{"compound": "low-density amorphous InGaZnO₄ (5.24 g/cm³)", "system": "O atom (bonded to 1 Ga and 3 Zn; 3.85 Å from the defect) at interstitial H (charge +1; as a hydroxyl; nearest metals Zn at 2.6 Å, In at 2.6 Å, In at 2.7 Å, Zn at 2.9 Å and Zn at 3.1 Å)", "method": "r2SCAN meta-GGA", "remark": "such values missed their lab check; a learned potential made the glass", "quadrupole coupling C_Q of ¹⁷O [MHz]": 2.37, "field-gradient asymmetry η": 0.73}
{"compound": "amorphous In-Ga-Zn-O (In:Ga:Zn = 2:1:1)", "system": "O atom (bonded to 4 In; 3.87 Å from the defect) at interstitial H (charge -1; as a hydroxyl; nearest metals Ga at 2.4 Å, In at 2.7 Å, In at 2.7 Å, In at 2.8 Å and In at 2.8 Å)", "method": "r2SCAN meta-GGA", "remark": "such values missed their lab check; a learned potential made the glass; metals trap two of the electrons, and in HSE06 such forms are almost never as stable as charge +1", "quadrupole coupling C_Q of ¹⁷O [MHz]": 2.63, "field-gradient asymmetry η": 0.41}
{"compound": "amorphous In-Ga-Zn-O (In:Ga:Zn = 3:2:1)", "system": "O atom (bonded to 3 In and 1 Zn at 1.91 to 2.33 Å), defect-free quenched configuration #2", "method": "LAK on r²SCAN geometries", "remark": "such values missed their lab check; a learned potential made the glass", "quadrupole coupling C_Q of ¹⁷O [MHz]": -1.88}
{"compound": "non-crystalline In-Zn oxide of metal composition In:Zn = 1:1", "system": "O atom (bonded to 2 In and 2 Zn at 1.97 to 2.28 Å) (the higher in coupling of 2 such), defect-free quenched configuration #1", "method": "LAK on r²SCAN geometries", "remark": "such values missed their lab check; a learned potential made the glass", "quadrupole coupling C_Q of ¹⁷O [MHz]": 2.49}
{"compound": "amorphous In-Ga-Zn oxide (In:Ga:Zn = 1:3:2)", "system": "O atom (bonded to 3 Ga; 2.79 Å from the defect) at an O vacancy holding one H (charge +1; as H on metal; the missing O was bonded to 1 In and 2 Ga; nearest metals Ga at 1.8 Å, In at 2.1 Å, Ga at 2.8 Å, Ga at 3.2 Å and Ga at 3.2 Å)", "method": "HSE06 on r²SCAN geometries", "remark": "such values missed their lab check; a learned potential made the glass", "quadrupole coupling C_Q of ¹⁷O [MHz]": 5.36}
{"compound": "non-crystalline In-Zn oxide of metal composition In:Zn = 1:3", "system": "O atom (bonded to 1 In and 3 Zn; to 1 In and 2 Zn without the defect; 3.13 Å from the defect) at an O vacancy holding one H (charge -1; as H on metal; the missing O was bonded to 4 Zn; nearest metals Zn at 1.3 Å, Zn at 1.7 Å, Zn at 1.7 Å, Zn at 2.8 Å and In at 3.3 Å)", "method": "LAK on r²SCAN geometries", "remark": "such values missed their lab check; a learned potential made the glass; it may ionize in a larger cell; metals trap two of the electrons, and in HSE06 such forms are almost never as stable as charge +1; includes a lasting rearrangement of the glass", "quadrupole coupling C_Q of ¹⁷O [MHz]": 2.03}
{"compound": "amorphous In-Ga-Zn-O (In:Ga:Zn = 4:2:3)", "system": "O atom (bonded to 1 In, 1 Ga and 1 Zn at 1.83 to 2.19 Å), defect-free quenched configuration #5", "method": "HSE06 on r²SCAN geometries", "remark": "such values missed their lab check; a learned potential made the glass", "quadrupole coupling C_Q of ¹⁷O [MHz]": 4.91}
{"compound": "amorphous In-Ga-Zn-O (In:Ga:Zn = 1:2:1)", "system": "O atom (neighbours Ga at 1.88 Å (which has 4 O), Ga at 1.92 Å (5 O), Ga at 1.93 Å (4 O), Zn at 2.30 Å (5 O); 2.41 Å from the defect) at interstitial H (charge -1; as H on metal; nearest metals Ga at 1.7 Å, Zn at 1.7 Å, Ga at 2.5 Å, Zn at 2.7 Å and Ga at 3.0 Å)", "method": "LAK on r²SCAN geometries", "remark": "such values missed their lab check; a learned potential made the glass; usually not the lowest form at this charge; includes a lasting rearrangement of the glass", "quadrupole coupling C_Q of ¹⁷O [MHz]": 3.98, "field-gradient asymmetry η": 0.32}
{"compound": "amorphous Ga-Zn oxide (Ga:Zn = 2:1)", "system": "O atom (bonded to 3 Ga at 1.86 to 1.90 Å), defect-free, quenched sample 1", "method": "r²SCAN with semicore states", "remark": "such values missed their lab check; a learned potential made the glass", "quadrupole coupling C_Q of ¹⁷O [MHz]": 4.96}
{"compound": "amorphous In-Ga-Zn oxide (In:Ga:Zn = 2:1:2)", "system": "O atom (bonded to 3 In; 3.83 Å from the defect) at interstitial H (charge -1; as a hydroxyl; nearest metals Zn at 2.4 Å, Ga at 2.5 Å, Ga at 2.6 Å, In at 2.8 Å and Ga at 2.8 Å)", "method": "LAK on r²SCAN geometries", "remark": "such values missed their lab check; a learned potential made the glass; the structure isn't a minimum in HSE06; it may ionize in a larger cell; metals trap two of the electrons, and in HSE06 such forms are almost never as stable as charge +1; includes a lasting rearrangement of the glass", "quadrupole coupling C_Q of ¹⁷O [MHz]": 3.81}
{"compound": "amorphous In-Ga-Zn oxide (In:Ga:Zn = 2:2:1)", "system": "O atom (bonded to 2 In and 2 Ga at 1.95 to 2.42 Å), defect-free, quenched sample 5", "method": "HSE06 on r²SCAN geometries", "remark": "such values missed their lab check; a learned potential made the glass", "quadrupole coupling C_Q of ¹⁷O [MHz]": -2.13}
{"compound": "amorphous In-Ga-Zn-O (In:Ga:Zn = 3:1:2)", "system": "O atom (bonded to 1 In, 1 Ga and 2 Zn; 2.91 Å from the defect) at an O vacancy (charge +2; the missing O was bonded to 2 In and 2 Zn; nearest metals Zn at 2.1 Å, In at 2.4 Å, In at 2.5 Å, Zn at 2.5 Å and In at 3.2 Å)", "method": "LAK on r²SCAN geometries", "remark": "such values missed their lab check; a learned potential made the glass", "quadrupole coupling C_Q of ¹⁷O [MHz]": -2.90}
{"compound": "amorphous In-Ga-Zn-O (In:Ga:Zn = 4:1:1)", "system": "O atom (bonded to 2 In and 1 Ga at 1.90 to 2.09 Å), defect-free quenched configuration #3", "method": "HSE06 on r²SCAN geometries", "remark": "such values missed their lab check; a learned potential made the glass", "quadrupole coupling C_Q of ¹⁷O [MHz]": 4.99}
{"compound": "amorphous In-Ga-Zn-O (In:Ga:Zn = 1:3:6)", "system": "O atom (bonded to 2 Ga and 2 Zn at 1.89 to 2.15 Å), defect-free quenched configuration #1", "method": "LAK on r²SCAN geometries", "remark": "such values missed their lab check; a learned potential made the glass", "quadrupole coupling C_Q of ¹⁷O [MHz]": -1.90}
{"compound": "amorphous In-Ga oxide (In:Ga = 3:1)", "system": "O atom (bonded to 3 In; 3.35 Å from the defect) at an O vacancy holding one H (charge -1; as H on metal; the missing O was bonded to 3 In and 1 Ga; nearest metals Ga at 1.6 Å, In at 2.3 Å, In at 2.6 Å, In at 3.0 Å and In at 3.6 Å)", "method": "LAK on r²SCAN geometries", "remark": "such values missed their lab check; a learned potential made the glass; it may ionize in a larger cell; metals trap two of the electrons, and in HSE06 such forms are almost never as stable as charge +1", "quadrupole coupling C_Q of ¹⁷O [MHz]": 3.61}
{"compound": "amorphous In-Ga-Zn oxide (In:Ga:Zn = 1:1:4)", "system": "O atom (bonded to 1 Ga and 3 Zn; 2.94 Å from the defect) at an O vacancy holding two H (charge +2; as one H on metal and a hydroxyl; the missing O was bonded to 2 Ga and 1 Zn; nearest metals Ga at 1.8 Å, Zn at 1.9 Å, Ga at 2.0 Å, Ga at 3.2 Å and Ga at 3.4 Å)", "method": "r2SCAN meta-GGA", "remark": "such values missed their lab check; a learned potential made the glass", "quadrupole coupling C_Q of ¹⁷O [MHz]": -3.13, "field-gradient asymmetry η": 0.23}